Crystal  Case  Functional  Remark  Minimum Zn–F bond length [Å]  Distance from Zn to its farthest bonded F neighbor [Å]  Zn-O bond distance [Å]  Bond length between surface Zn and adsorbate Cl [Å]
fluorinated wurtzite-phase ZnO(10-10) carrying 11.9 F/nm²  surface Zn atom (bonded to 2 F and O, and to Cl of the adsorbate; 0.1 Å below the adsorbate-free surface's top heavy atom; one of 2 alike) beside reacted SiHCl3 (split into Cl2HSi (on O) and Cl (on Zn)), adsorbed at an areal density of 0.75/nm²  r2SCAN+rVV10  the surface is metastable, as it has a lower form; other products may be lower  1.90  1.92  1.98  2.28